DFT results

Compound & Case & Functional & Remark & Binding energy (positive if bound) relative to 2 separate atoms of interstitial F 6.3 Å into the amorphous InGaZnO4 (Fermi level at the VBM of amorphous InGaZnO4) [eV] \\
\hline
O vacancy with 2 added F atoms near the amorphous Al2O3/amorphous InGaZnO4 interface & 2.5 Å into the amorphous InGaZnO4 from interface 2 & DFT (r2SCAN) & one site in one model; a nearby site is lower; a lower state of another sort isn't counted; a lower structure may be missing; not checked against measurements & 2.23 \\